First-principles data

| Crystal | Case | Method | Remark | E_removal (easiest site found, any ligands from the surface) [eV] |
|---|---|---|---|---|
| Si(111), with one H on each top Si atom, after adsorbing 2.6 HCl per nm² | removal of one surface atom as SiCl2(g), 1.15 nm² cell | HSE06//r2SCAN+rVV10 | not checked against measurements; a rebuilt layer, which a real surface needn't reach; an upper bound | 1.60 |